## Pb2ZrTiO6 (space group R3m), Mo on Pb's site, on the 3a site with 9 O neighbours at a mean 2.77 Å
DD-RSH-CAM results
remark: a lower state may be missing; the carriers may be the host's own; a charge may not be stable; a further charge may be stable
q_min (lowest stable charge state): -4 e

## Rh5 cluster on Rh(111), most stable isomer not lying flat on the surface
PBEsol results
d_min(Rh-Rh) in the cluster: 2.51 Å
closest contact with a surface Rh atom: 2.47 Å
cluster charge by Bader (QTAIM) partitioning: 0.10 e
Σm_Hirshfeld over the cluster atoms (spin only): 1.9 μB
metal–support adhesion energy of the whole cluster, with the free cluster held in its adsorbed shape (positive if bound): 11.15 eV

## amorphous HfO2 film surface with an areal OH density of 6.7/nm², reaction O-H* + MoO2Br2 → O-MoO2Br* + HBr, 1.19 nm² supercell, gas pressure 10 Pa
transition-state theory on r2SCAN+rVV10 results
remark: this method missed its lab check on sticking probabilities; one patch of a glass that a learned potential made; with estimated vibrations
Arrhenius activation energy of the surface reaction starting from the adsorbed state at 250 °C: 0.84 eV
log10(A / s⁻¹) for the reaction from the adsorbed state at 250 °C: 13.1
log10 of the surface reaction rate constant relative to the adsorbed state, k in s⁻¹, T = 250 °C: 5.0
log10 of the back-reaction rate constant in s⁻¹ at 250 °C: 9.4
log10 of the reactive uptake coefficient at 250 °C: 0.0

## pair of neutral Sc and Rb atoms in vacuum, pair energy minus the sum of the isolated-atom energies, lowest state found
scalar-relativistic LDA results
remark: not checked against measurements
interaction energy ΔE_int at 2 Å: 2.759 eV
interaction energy ΔE_int at 2.2 Å: 1.095 eV
interaction energy ΔE_int at 2.4 Å: 0.295 eV
interaction energy ΔE_int at 2.6 Å: -0.134 eV
interaction energy ΔE_int at 2.8 Å: -0.384 eV
interaction energy ΔE_int at 3 Å: -0.518 eV

## perovskite SrTiO3:Zr (1 Zr_Ti per 4 f.u.), (001) epitaxial film at a biaxial misfit strain of -1%, P1 phase
LDA results
remark: not checked against measurements; for one orientation of the dopants
strain energy with respect to the stress-free structure: 1.2 meV per formula unit
average in-plane stress σ_avg (> 0 for tension): -0.9 GPa

## low quartz (SiO2), interstitial Na atom, charge 0, spin 1/2, about C1 symmetry, nucleus: O with 2 Si at 1.60 to 1.71 Å and 1 Na at 2.34 Å, 1.71 Å from the atom with the most spin
r2SCAN on HSE06 geometries results
remark: this charge is never the stable one; in a test radical the isotropic part was over 25% off the all-electron value
isotropic ¹⁷O hyperfine constant A_iso: -25.4 MHz
¹⁷O dipolar hyperfine coupling T (A∥ = a_iso + 2T): -2.64 MHz

## hafnium zirconium oxide HfZrO4 (space group Pc, No. 7), Hf vacancy defect, polar orthorhombic phase, Hf and Zr in alternate (001) planes, charge -3, spin 1/2, about C1 symmetry, nucleus: O with 2 Zr at 2.15 to 2.31 Å, 2 Hf at 2.16 to 2.26 Å and 1 O at 2.20 Å, 2.2 Å from the atom with the most spin
DD-PBE0 on HSE06 geometries results
remark: this charge is never the stable one
isotropic ¹⁷O hyperfine constant A_iso: -52.7 MHz
¹⁷O dipolar hyperfine coupling T (A∥ = a_iso + 2T): -30.5 MHz
¹⁷O CQ: -2.45 MHz
integrated spin magnetization in the atom's Voronoi volume: 0.179 electrons

## polar orthorhombic (Pca21) HfO2 with La on 3.12% of the cation sites, Al on 3.12% of the cation sites and compensating vacancies on 1.56% of the O sites, stress-free, one quasi-random Hf30LaAlO63 cell, uniform polarization reversal with oxygen crossing the cation planes, through Pbcm
r2SCAN+rVV10 results
remark: this method missed its lab check; real films switch at far lower fields
intrinsic switching field from the maximum slope of the energy path, forward: 18.4 MV/cm
intrinsic switching field from the maximum slope of the energy path, backward: 16.0 MV/cm

## gas-phase reaction MoO2Br2 + SiH(OSiH3)3 → MoH(O)2Br + SiBr(OSiH3)3, second reactant: a molecular model of a hydride; surface modeled: silica
transition-state theory with Eckart tunneling on PW6B95-D3(BJ)//ωB97X-D3(BJ) results
remark: not checked against measurements
log10 of the high-pressure-limit rate constant (cm³ molecule⁻¹ s⁻¹) at 100 °C: -29.2
log10 of the high-pressure-limit rate constant (cm³ molecule⁻¹ s⁻¹) at 200 °C: -26.4
log10 of the high-pressure-limit rate constant (cm³ molecule⁻¹ s⁻¹) at 300 °C: -24.6
log10 of the high-pressure-limit rate constant (cm³ molecule⁻¹ s⁻¹) at 400 °C: -23.3

## Σ5 (110)/(7-10)[001] asymmetric tilt grain boundary in diamond-cubic Si
r2SCAN results
remark: not checked against measurements
interfacial energy of the grain boundary: 0.449 J m-2
excess volume normalized by grain boundary area: 0.08 Å

## SiH3OC(CH3)(CHC(CH3)(O)) adsorbed on the Cu (111) facet
r2SCAN+rVV10//rev-vdW-DF2 results
remark: the same calculation in rev-vdW-DF2 missed its lab check on binding energies; a lower, chelated state may have been missed; some starts fell apart, so it may be short-lived
ΔG_ads (harmonic approximation, 200 °C, 10 Pa): 0.00 eV
ΔG_ads (harmonic approximation, 300 °C, 10 Pa): 0.28 eV
ΔG_ads (harmonic approximation, 400 °C, 10 Pa): 0.54 eV

## the reaction WOI* → WI* + O* on W(110)
r2SCAN+rVV10//rev-vdW-DF2 results
remark: the same calculation in rev-vdW-DF2 missed its lab check
Ea from the adsorbed reactant: 0.73 eV

## Al/Ni-terminated Cmmm Ni5Al3(001) with a flat, clean surface, cut with its top layer 1.86 Å above the next (Al/Ni) layer, termination variant 1, primitive surface cell, with the a axis shorter than b
PBEsol + Boltzmann transport results
remark: the same calculation in r2SCAN missed its lab check on pure metals
1 - p (0 for a specular surface): 0.293
⟨Δρ·d⟩ per surface, average over current directions, thick film: 8.39 μΩ cm nm
(ρ_film − ρ0)·t/2 for a thick film with two identical surfaces, j ∥ [100]: 7.15 μΩ cm nm
(ρ_film − ρ0)·t/2 for a thick film with two identical surfaces, j ∥ [010]: 9.63 μΩ cm nm
diffuse scattering fraction 1 - p before relaxation (0 for specular scattering): 0.248
resistivity increase due to surface scattering times film thickness, per surface, for thick films with specularity set to zero: 28.64 μΩ cm nm

## gaseous trimethyl(trimethylphosphine)gold (AuMe3(PMe3)), Au atom (bonded to 3 C and P), isolated molecular species
r2SCAN+rVV10 results
shortest Au-C bond distance: 2.07 Å
maximum Au–C bond length: 2.12 Å
gold–phosphorus bond length: 2.32 Å

## bare, unpassivated (-111) surface of the monoclinic polymorph of ZrO2, C atom (bonded to 3 H and Si; one of 3 alike) of intact adsorbed SiMe3Cl, θ = 0.75 nm⁻²
r2SCAN on r2SCAN+rVV10 geometries results
remark: at best metastable, as a reacted form is lower
C Bader charge (ground state): -0.72 e
Bader charge on core-ionised C, counting the hole's positive charge: -1.39 e
adsorbate's uptake of Bader electrons in response to core ionisation (overstates the charge transfer): 0.08
CLS_max − CLS_min for C 1s over like atoms (initial state): 0.30 eV

## C at the coincidence interface of Ru(0001) with bcc Ta(110), 1 solute per 0.76 nm², 6:5 surface unit cell match, twist angle 19.5°, Ta strain 0.2% and -1.8%
PBEsol results
remark: not checked against measurements; an idealized interface, with no sites tried inside the Ta
segregation energy from interstitial solution in bulk ruthenium to the energetically most favourable site (negative if bound): -1.69 eV

## InGaZnO4 (amorphous, low density, 5.24 g/cm³), O atom (bonded to 3 In and 1 Zn at 2.05 to 2.33 Å), defect-free, melt-quenched sample 6
r2SCAN with semicore states results
remark: such values missed their lab check; a learned potential made the glass; the sign means little, as η is near 1
¹⁷O NMR quadrupolar coupling parameter C_Q: 2.49 MHz

## OH⁻ + VO(OH) fragmentation channel in DEA to gaseous VO(OH)2
ωB97M-V//ωB97X-D3(BJ) results
remark: not checked against measurements; unsure, as CCSD(T) disagrees
0 K thermochemical threshold energy: 2.86 eV

## one Ru atom adsorbed on 2% biaxially tensile-strained free-standing pristine monolayer 1H-MoS2, adsorption geometry, 81-atom sheet under periodic boundary conditions
HSE06+rVV10 on r2SCAN+rVV10 geometries results
ε_HOMO relative to E_vac on the atom's side: -5.49 eV
lowest unoccupied level relative to vacuum on the atom side: -4.36 eV

## otherwise passivated Si(001)-(2×1):Cl surface, reaction CH3* + H* → CH4(g) (recombinative desorption) at the two atoms of one dimer (Si-CH3 and Ge-H), 2.36 nm² supercell
HSE06-D3(BJ)//r2SCAN+rVV10 with a ωB97M-V cluster correction results
remark: not checked against measurements; other bonds change too; the surface rearranged as it relaxed
reaction energy ΔE with the products at infinite separation: 1.77 eV
reaction energy (to the adsorbed products, before desorption): 1.51 eV
desorption energy E_des of the gaseous product: 0.26 eV

## one Hf atom on free-standing graphene with a six-atom hole (one ring) whose 6 rim atoms are replaced by N, where it lands
r2SCAN+rVV10 results
Bader charge on the Hf atom: 1.86 e
distance of closest approach between Hf and N atoms: 2.16 Å

## AbA BaB AbA BaB polytype of 4-layer WS2, atomic planes listed from the bottom, A/B/C for anions and a/b/c for cations
optB86b-vdW results
remark: not checked against measurements
cell parameter a (kept at the isolated-layer value): 3.168 Å
per-interface interlayer cohesive energy: 25.36 meV/Å^2
electrostatic potential difference (vacuum above minus vacuum below): 0.0 mV
out-of-plane 2D polarization (positive upward): 0.000 pC/m

## H2O + GeF(SiH3)3 → GeF(OH)(SiH3)2 + SiH4 (in water), in pure water, 1 M undissociated molecules, continuum solvation only
LC-ωPBE-D3(BJ)/SMD//B3LYP-D4 results
remark: checked against only a few measurements
ΔG of reaction (25 °C): -15.6 kJ mol⁻¹

## the reaction Ir(acac)3(g) + 9/2 Al(CH3)2Cl(g) → IrAl3(s) + 3/2 AlCl3(g) + 3 CH2CCHCCH(g) + 6 CO(g) + 27/2 H2(g) + 3 CH3(g), acac: acetylacetonate
rev-vdW-DF2 results
remark: this method missed its lab check, putting depositions too far uphill
electronic contribution to the reaction energy: 26.94 eV
ΔG_rxn (200 °C, each gas at 1 bar): 9.63 eV
ΔG_rxn (300 °C, each gas at 1 bar): 6.75 eV
ΔG_rxn (400 °C, each gas at 1 bar): 3.85 eV